First-principles data

DFT-LDA gives neutral V_{Mg} (site 1 of 2) in Ba2Mg2Sb3 [P-1, no. 2] (supercell of 28 atoms) (remark: doubtful: the moment doesn't fit the electron count, so bands are partly filled on this k-mesh) a calculated maximum gap around the Fermi energy of 0.405 eV and a calculated HOMO-LUMO gap of 0.000 eV. DFT (PBEsol) gives LiSnS2 [R-3m, no. 166] a density of states N(E) averaged over approximately EF ± 0.4 eV of 0.334 states/eV per atom. HSE12 gives Nb_{Ti} (next to 2 As, 3 Ga and 10 Ti) in Ti10Ga3As3 [P-62m, no. 189] (site fraction 1/20) a density of states N(E) averaged over approximately EF ± 0.4 eV of 0.392 states/eV per atom. DFT (PBEsol) predicts that Si_{Al} in TiCu3Al2 [P63/mmc, no. 194] (site fraction 1/12) has a substitutional energy of 0.02 eV. r2SCAN meta-GGA gives Pb_{Sb} (7-fold site) in Ba5Sb4 [P21/c, no. 14] (site fraction 1/16) a unit-cell edge length a of 10.08 Å, a unit-cell parameter b of 9.149 Å, a lattice parameter c of 9.136 Å, a mean dopant-site bond length (CN = 7) of 3.591 Å and a relative change in volume per atom of 0.339 %. r²SCAN+D3(BJ) predicts that Ba2LaRhO6(110) surface [Fm-3m, no. 225] (9.0 Å thick) has a workfunction of 4.09 eV. DFT (PBEsol) predicts that CoNbGe2 [P4/nmm, no. 129] has a second-order elastic constant C33 of 257.4 GPa, a second-order elastic constant C44 of 121.5 GPa, a Poisson's ratio νH in the Hill approximation of 0.250, an aggregate compressional wave velocity VP of 6.025 km s⁻¹, an aggregate shear-wave velocity VS of 3.477 km s⁻¹ and an elastic Debye temperature θD of 472.1 K. LDA+U predicts that a two-dimensional crystal of VOF2 [Imm2, no. 44] (layer number N = 1) has a maximum site-projected spin moment of 1.062 μ_B. DFT (PBEsol) predicts that Er substituting for Sc in wolframite-type ScNbO4 [P2/c] (1 in 4) has a unit-cell edge length a of 4.867 Å, a unit-cell parameter b of 5.659 Å, a lattice parameter c of 5.115 Å, a mean dopant-site bond length (CN = 6) of 2.223 Å and a relative change in volume per atom of 1.957 %. DFT (PBEsol) predicts that neutral V_{Sr} (12-fold site) in SrLaO [P-1, no. 2] (supercell of 36 atoms) has a density of states N(E) averaged over approximately EF ± 0.4 eV of 1.010 states/eV per atom. r2SCAN meta-GGA predicts that neutral V_{Fr} (next to 4 F and 2 H) in Fr5HF4 [I4/m, no. 87] (vs. pure elements, 30 atoms/cell) has an energy of formation of 3.06 eV. DFT-LDA predicts that neutral V_{Ta} (next to 1 Ni and 3 Ru) in Ta2RuNiSi2 [R3m, no. 160] (vs. pure elements, 24 atoms/cell) (remark: doubtful: it includes the strain energy of another functional's geometry) has an energy of formation of 3.42 eV.